Simulation summary

With MACE-MPA-0 (machine-learned potential), we obtain for Mo2GaC MAX phase in P63/mmc (remark: without LO-TO splitting) a highest-frequency Γ mode without LO–TO splitting of 406 cm^-1.

With GFN1-xTB (tight binding), we obtain for Al3PAs2 in I-4m2 (+1.6% biaxial strain in the (110) plane) (remark: without LO-TO splitting) a highest-frequency Γ mode without LO–TO splitting of 395 cm^-1.